First-principles data

Compound; Space group; System; Functional; Remark; Result
sublimation 1/2 Al2(C5H10N)2H4(s) → AlC5H12N(g) (C5H10N has SMILES C1CC[N-]CC1); -; molecular crystal, space group P21/c, 2 formula units per primitive cell; r²SCAN-D4//rev-vdW-DF2; the same calculation in rev-vdW-DF2 missed its lab check on differences between like compounds; "vibrationless sublimation energy Δ_subE at 0 K 172.0 kJ mol⁻¹; latent heat of sublimation at 298 K 165.6 kJ mol⁻¹"
gas-phase reaction PdCp(allyl) + NH3 → PdCp(NH2) + propene; -; -; transition-state theory on ωB97M-V//PBE0-D3(BJ); "not checked against measurements; the saddle lies below the separated products; a ground state's spin is unsure; the barrier from the reactants' complex may be much higher"; "log10 of the rate per molecule in s⁻¹ at a co-reactant partial pressure of 100 Pa and 200 °C -9.6; log10 of the rate per molecule in s⁻¹ at a co-reactant partial pressure of 100 Pa and 300 °C -7.5; log10 of the rate per molecule in s⁻¹ at a co-reactant partial pressure of 100 Pa and 400 °C -6.0"
adsorbate-free Cu2O(111); -; reaction Cu* + Hhfac(g) → Cu vacancy holding 1 H + Cu(hfac)(g) at a top Cu atom (originally bonded to 1 O), 1.24 nm² cell; rev-vdW-DF2//r²SCAN+rVV10; "r2SCAN+rVV10 missed its lab check on which materials etch; its electronic state is in doubt"; overall ΔE per removed atom 1.33 eV
bare NiO(100); -; reaction Ni* + TiCl4(g) → [1 Ti in Ni's place, with 2 Cl adsorbed]* + NiCl2(g) at a top Ni atom (originally bonded to 5 O), 1.38 nm² cell; rev-vdW-DF2//r²SCAN+rVV10; not checked against measurements; conversion energy ΔE_conv -0.97 eV
2H-tungsten disulfide; -; W-site Ta (Ta_W); HSE06; this method missed its lab check; "maximum stable charge state, q_max 0.00 e; lowest stable charge state -1 e"
reaction MoCp2Cl2* + O* → MoCpCl2* + cyclo[CH(O)CHCHCHCH]* on Mo(110); -; -; optB88-vdW//rev-vdW-DF2; this method puts whole depositions too far uphill; energy of reaction with all species adsorbed separately -1.26 eV
amorphous-Al2O3/β-Ga2O3(-201) stack; -; "O atom (bonded to 3 Al at 1.79 to 1.93 Å and 1 Ga at 2.14 Å; 1.0 Å into the amorphous Al2O3 from the interface) in a stack"; HSE06; "one small model of the interface; the glass has partly ordered"; q_O (IAO, ground state) -0.84 e
clean Si(001)-(2×1) surface; -; "reaction AsH2C(CH3)3(g) → AsHC(CH3)3* + H* (dissociative adsorption; AsHC(CH3)3 goes to the Si atom and H to the Ge atom) at the two atoms of one dimer (bare Si and bare Ge), 2.36 nm² cell"; rev-vdW-DF2//r²SCAN+rVV10; not checked against measurements; "adsorption energy prior to reaction, negative for binding -1.37 eV; overall reaction energy, from the separated reactants to the product -1.87 eV"
amorphous InGaZnO4 (cooled at 270 K/ps); -; O atom (neighbours Ga at 1.85 Å (which has 4 O), Ga at 1.90 Å (4 O), Ga at 1.98 Å (5 O)), defect-free, quenched sample 6; LAK ΔSCF on r²SCAN geometries; "not checked against measurements; a learned potential made the glass"; O 1s XPS binding energy shift vs. the mean over O atoms in the defect-free film 0.33 eV
HfO2 on Si(001) with an interfacial SiO2 layer; -; "Si atom (bonded to 1 O at 1.64 Å and 3 Si at 2.43 to 2.56 Å; 1.5 Å from the defect's centre; 0.1 Å into the Si from the Si/SiO2 interface at the channel's lower face) at an O vacancy (charge 0; 1.3 Å into the amorphous SiO2 from the Si/SiO2 interface at the channel's lower face) in a stack"; r²SCAN ΔSCF on HSE06 geometries; "atoms' shifts narrowly missed their lab check; one small model of the interface; the frozen core made Si's shifts 12% too large in test molecules"; silicon 2p core-electron binding energy relative to its average inside the Si with the defect absent 1.42 eV
hydrogen interstitial close to the amorphous HfO2/amorphous InGa3Zn2O8 interface; -; 0.9 Å into the amorphous InGa3Zn2O8 from interface 1, bonded to 1 O at charge +1, bonded to 1 O at charge -1, Fermi level at the VBM of amorphous InGa3Zn2O8, against H2 molecules; r2SCAN; "one site in one model; not checked against measurements"; defect formation energy in charge state +1 -2.69 eV
an adlayer of TiCp on Al-terminated Al3Ti(110); -; 1.87 nm² cell; rev-vdW-DF2; "at best metastable in rev-vdW-DF2; a forced packing, past saturation"; "work function at an adsorbate density of 4.8 nm⁻² 3.25 eV; mean atoms-in-molecules (Bader) net charge per adsorbate at 4.8 per square nanometre 0.19 e"
SiF4 on a fluorinated monoclinic HfO2(001) slab with 7.6 F in bridging sites per nm²; -; coverage 0.95 per nm², intact; rev-vdW-DF2//r²SCAN+rVV10; "not checked against measurements; one of several forms of this termination; the surface is metastable, as it has a lower form; at best metastable, as a reacted form is lower in r2SCAN+rVV10"; Ead (negative values indicate attraction to the surface) -0.81 eV
rutile (100) TiO2/ZrO2 SL; -; 2 and 2 cation planes in turn, stress-free, space group Pc, the ideal rutile cell's axes, single domain at 0 K and fixed strain; r²SCAN+rVV10 with PBEsol's Born charges and ε∞; "this method missed its lab check; the cell is polar, so this may be a frozen ferroelectric's response; undoped rutile TiO2 comes out much too soft"; "smallest eigenvalue of the static dielectric tensor 34.8; middle eigenvalue of the static dielectric tensor 43.8; static relative permittivity εr (maximum principal value) 50.2"
gas-phase dissociative ionization e⁻ + In(allyl)2 → In(allyl)⁺ + allyl + 2 e⁻; -; -; PBE0-D3(BJ)//ωB97X-D3(BJ); not checked against measurements; thermochemical threshold at 0 K 7.13 eV
dissociation of adsorbed Si3H8 into SiH3SiHSiH3* and H* on Si-terminated TaSi2(10-12); -; -; harmonic transition-state theory on r²SCAN+rVV10//rev-vdW-DF2; "the same calculation in rev-vdW-DF2 missed its lab check on barriers; an adsorbate has partly split; the barrier may be too low, as DFT didn't follow the whole path; it probably has a faster way to split"; log10 of the reverse rate constant in s⁻¹ at 300 °C, per site at unit coverages 4.1
the gas-phase reaction Hf(N(CH3)2)4 → Hf(N(CH3)2)3(CH3N) + CH3; -; -; rev-vdW-DF2//PBE0-D3(BJ); not checked against measurements; 298 K enthalpy of reaction 323.5 kJ mol⁻¹
the Σ21 (111) twist grain boundary in fluorite CoSi2; -; -; r2SCAN; "not checked against measurements; may include another fault beside the boundary; a lower structure may exist"; W_sep 2.30 J m-2
amorphous WO3 with 4.1 OH per nm² (a model of tungsten's native oxide) versus methylated amorphous SiO2 (a model of SiOCH), with 2.8 Si-CH3 and 1.4 OH per nm²; -; "initial uptake of bis(ethylcyclopentadienyl)ruthenium after the inhibitor trimethoxy(propyl)silane (100 Pa; a full layer wherever it stays), precursor at 10 Pa"; transition-state theory on HSE06-D3(BJ)//r²SCAN+rVV10 (no better than guessing on published processes); "r2SCAN+rVV10 missed its lab check on sticking probabilities; first steps on ideal surfaces, not a film's selectivity; one patch of a glass that a learned potential made; the slab may have a lower form; this approach missed its lab check on selectivity; uptake on SiOCH may be too high; uptake on oxidised W is rough"; "base-10 logarithm of the oxidized-W-to-SiOCH uptake rate ratio at 250 °C -10.3; base-10 logarithm of the oxidized-W-to-SiOCH uptake rate ratio at 350 °C -9.4"
RhGe4 (rhodium germanide); P3121; r2SCAN structure; LAK + Boltzmann transport with a constant relaxation time; "the same calculation in r2SCAN missed its lab check on Hall coefficients for a constant mean free path; so anisotropic that a polycrystal's value can lie far from the mean"; "weak-field ordinary Hall coefficient at 295 K with the magnetic field along the a axis 11.6 ×10⁻¹⁰ m³/C; ordinary part of the weak-field Hall coefficient at 295 K for H//c (RH < 0 if electron-like) 20.5 ×10⁻¹⁰ m³/C; orientationally averaged weak-field ordinary Hall coefficient at 295 K 14.6 ×10⁻¹⁰ m³/C"
gas-phase dissociative ionization e⁻ + ZrEtCl3 → ZrCl3 + C2H5⁺ + 2 e⁻; -; -; r²SCAN-D4//ωB97X-D3(BJ); not checked against measurements; thermochemical threshold at 0 K 10.93 eV
CaNiGe (calcium nickel germanide); P4/nmm; r2SCAN structure; r²SCAN with spin–orbit coupling + Boltzmann transport with a constant mean free path; not checked against measurements; "three-axis average of the transverse orbital MR at a field-mean free path product of 100 T nm 1.2 %; three-axis average of the transverse orbital MR at a field-mean free path product of 1000 T nm 35 %; longitudinal orbital magnetoresistance Δρ/ρ at Bℓ = 100 T nm, averaged over three axes 0.53 %; longitudinal orbital magnetoresistance Δρ/ρ at Bℓ = 1000 T nm, averaged over three axes 13 %"
hafnium silicate; I41/amd; Si-site Y (Y_Si); HSE06; not checked against measurements; "no-phonon line energy for electron trapping by the defect in charge state 0 5.51 eV; Franck–Condon relaxation energy on electron trapping by the 0 charge state 1.65 eV; mean energy of the phonons coupled to electron capture by a center of charge 0 89 meV; classical barrier for nonradiative electron capture in the 0 charge state 2.25 eV; photoluminescence peak energy for radiative recombination of a conduction-band electron with the defect in charge state 0 3.86 eV; photoluminescence linewidth at 300 K for recombination of a conduction-band electron with the defect in charge state 0 0.93 eV"
clean (100) surface of TiN; -; "reaction [C6H6N]* + MoOF4 → F* + [C6H6N]MoOF3* at a full inhibitor layer of aniline (bound by aniline → C6H6N* + ½ H2; 4.5 per nm²), 1.78 nm² cell, gas at 10 Pa"; transition-state theory on rev-vdW-DF2//r²SCAN+rVV10; "not checked against measurements; from a constrained structure, not a true saddle; the adsorbed precursor is ionized, so this holds only at about one per cell; the top may be a constrained point on the way into the layer; with estimated vibrations"; log10(k/s⁻¹) from the adsorbed state at 400 °C -0.7